According to RPBE, RuSi (Pm-3m) (under a constant hydrostatic pressure of 8 GPa, in tension along [111], other stresses relaxed, stress and strain counted from the hydrostatic state) (remark: past the first instability in r2SCAN) has a true tensile stress (at 40% tensile strain) of 21.8 GPa.
According to DFT-r2SCAN, Ru (Fm-3m) (in tension along [110], other stresses relaxed) has a true tensile stress (at 1% tensile strain) of 4.88 GPa and a true tensile stress (at 2.5% tensile strain) of 11.4 GPa.
At the DFT-PBEsol level, an ordered alloy with C on 1 of 8 In sites in InP (F-43m) (neutral In7CP8 cell of symmetry R3m, in tension along [111], other stresses relaxed) (remark: may be of another magnetic state; the cell distorts with no load, and only one orientation of that was followed) shows a true tensile stress (at 1% tensile strain) of 0.78 GPa, a true tensile stress (at 2.5% tensile strain) of 1.87 GPa, a true tensile stress (at 5% tensile strain) of 3.63 GPa, a true tensile stress (at 7.5% tensile strain) of 5.28 GPa, a true tensile stress (at 10% tensile strain) of 6.73 GPa and a true tensile stress (at 12.5% tensile strain) of 7.89 GPa.
At the RPBE level, CoAl (Pm-3m) (under a constant hydrostatic pressure of 8 GPa, in tension along [111], other stresses relaxed, stress and strain counted from the hydrostatic state) shows a true tensile stress (at 30% tensile strain) of 30.8 GPa and a true tensile stress (at 32.5% tensile strain) of 30.2 GPa.
At the DFT-PBEsol level, Ag (Fm-3m) (in tension along [111], other stresses relaxed) (remark: past the first instability in r2SCAN) shows a true tensile stress (at 10% tensile strain) of 10.8 GPa, a true tensile stress (at 12.5% tensile strain) of 12.3 GPa, a true tensile stress (at 15% tensile strain) of 13.4 GPa, a true tensile stress (at 17.5% tensile strain) of 14.2 GPa, a true tensile stress (at 20% tensile strain) of 14.6 GPa and a true tensile stress (at 22.5% tensile strain) of 14.8 GPa.
According to DFT-r2SCAN, BAs (F-43m) (in uniaxial strain normal to (100), lateral lattice held) has a true tensile stress (at 36% tensile strain) of 51.0 GPa and a true tensile stress (at 39% tensile strain) of 49.5 GPa.
According to RPBE, ZrO2 (P2_1/c) (baddeleyite structure, axes a < b < c, β = 99°, in tension along [001], other stresses relaxed) has a true tensile stress (at 1% tensile strain) of 2.12 GPa, a true tensile stress (at 2.5% tensile strain) of 5.20 GPa, a true tensile stress (at 3.8% tensile strain) of 7.15 GPa, a true tensile stress (at 4.4% tensile strain) of 7.89 GPa, a true tensile stress (at 4.7% tensile strain) of 8.16 GPa and a true tensile stress (at 5% tensile strain) of 7.90 GPa.
At the DFT-r2SCAN level, ScAl3 (Pm-3m) (L12 structure, under a constant hydrostatic tension of 2 GPa, in tension along [111], other stresses relaxed, stress and strain counted from the hydrostatic state) shows a true tensile stress (at 15% tensile strain) of 14.0 GPa, a true tensile stress (at 17.5% tensile strain) of 14.2 GPa, a true tensile stress (at 20% tensile strain) of 14.1 GPa and a true tensile stress (at 22.5% tensile strain) of 13.9 GPa.
According to DFT-r2SCAN, PtSi (Pnma) (MnP-type structure, axes b < a < c, in tension along [001], other stresses relaxed) (remark: in r2SCAN the structure is unstable, or nearly so, even before it's strained) has a true tensile stress (at 12.5% tensile strain) of 16.3 GPa and a true tensile stress (at 13.1% tensile strain) of 16.3 GPa.
At the RPBE level, TiO2 (P4_2/mnm) (rutile-type structure, in tension along [001], other stresses relaxed) (remark: past the first instability in r2SCAN) shows a true tensile stress (at 15% tensile strain) of 31.6 GPa, a true tensile stress (at 17.5% tensile strain) of 34.2 GPa, a true tensile stress (at 20% tensile strain) of 36.6 GPa, a true tensile stress (at 22.5% tensile strain) of 38.4 GPa, a true tensile stress (at 25% tensile strain) of 39.7 GPa and a true tensile stress (at 27.5% tensile strain) of 40.8 GPa.
At the DFT-r2SCAN level, an ordered alloy with Os on 1 of 16 Cu sites in Cu (Fm-3m) (neutral Cu15Os cell of symmetry Im-3m, in tension along [110], other stresses relaxed) (remark: run without spin, though a magnetic state lies lower at the highest stress) shows a true tensile stress (at 1% tensile strain) of 1.43 GPa, a true tensile stress (at 2.5% tensile strain) of 3.12 GPa, a true tensile stress (at 5% tensile strain) of 4.80 GPa, a true tensile stress (at 6.2% tensile strain) of 5.08 GPa, a true tensile stress (at 6.7% tensile strain) of 5.11 GPa and a true tensile stress (at 7.5% tensile strain) of 5.03 GPa.
At the DFT-r2SCAN level, an ordered alloy formed by replacing 1 out of every 16 W atoms with Re in W (Im-3m) (neutral W15Re cell of symmetry Pm-3m, in tension along [100], other stresses relaxed) shows a true tensile stress (at 1% tensile strain) of 4.09 GPa, a true tensile stress (at 2.5% tensile strain) of 9.81 GPa, a true tensile stress (at 5% tensile strain) of 18.4 GPa, a true tensile stress (at 7.5% tensile strain) of 25.1 GPa, a true tensile stress (at 10% tensile strain) of 29.2 GPa and a true tensile stress (at 12.5% tensile strain) of 30.9 GPa.
According to RPBE, VN (Fm-3m) (in tension along [110], other stresses relaxed) (remark: in r2SCAN the structure is unstable, or nearly so, even before it's strained) has a true tensile stress (at 1% tensile strain) of 3.57 GPa, a true tensile stress (at 2.5% tensile strain) of 8.36 GPa, a true tensile stress (at 5% tensile strain) of 14.6 GPa, a true tensile stress (at 7.5% tensile strain) of 17.8 GPa, a true tensile stress (at 10% tensile strain) of 20.5 GPa and a true tensile stress (at 12.5% tensile strain) of 24.7 GPa.
According to RPBE, MgAl2O4 (Fd-3m) (spinel structure, in tension along [100], other stresses relaxed) (remark: past the first instability in r2SCAN) has a true tensile stress (at 17.5% tensile strain) of 19.0 GPa, a true tensile stress (at 20% tensile strain) of 19.4 GPa, a true tensile stress (at 22.5% tensile strain) of 19.3 GPa and a true tensile stress (at 25% tensile strain) of 18.9 GPa.
According to DFT-r2SCAN, NbN (Fm-3m) (under a constant hydrostatic pressure of 4 GPa, in tension along [100], other stresses relaxed, stress and strain counted from the hydrostatic state) (remark: in r2SCAN the structure is unstable, or nearly so, even before it's strained) has a true tensile stress (at 1% tensile strain) of 6.41 GPa, a true tensile stress (at 2.5% tensile strain) of 14.3 GPa, a true tensile stress (at 5% tensile strain) of 23.7 GPa, a true tensile stress (at 7.5% tensile strain) of 28.9 GPa, a true tensile stress (at 10% tensile strain) of 32.2 GPa and a true tensile stress (at 12.5% tensile strain) of 33.1 GPa.
According to DFT-r2SCAN, CdSe (P6_3mc) (wurtzite structure, in tension along [0001], other stresses relaxed) has a true tensile stress (at 1% tensile strain) of 0.60 GPa, a true tensile stress (at 2.5% tensile strain) of 1.51 GPa, a true tensile stress (at 5% tensile strain) of 3.08 GPa, a true tensile stress (at 7.5% tensile strain) of 4.69 GPa, a true tensile stress (at 10% tensile strain) of 6.21 GPa and a true tensile stress (at 12.5% tensile strain) of 7.56 GPa.